First-principles data

When substitutional Au on the Hf site (Au_{Hf}) in Hf2S (P63/mmc) (1-in-16 replacement) is calculated with r²SCAN+SOC, the ΔE_sub is 1.14 eV.
We ran DFT (r2SCAN) on Bi substituting for Te (next to 2 Na and 3 Zr) in NaCuZrTe3 (Pnma) (1 in 24) and found that its length of lattice vector a is 14.79 Å, its cell parameter along the b axis is 4.084 Å, its lattice parameter c is 11.05 Å, its ⟨d⟩ from the doped site to its 5 NNs is 3.084 Å and its change in cell volume per atom is 0.094 %.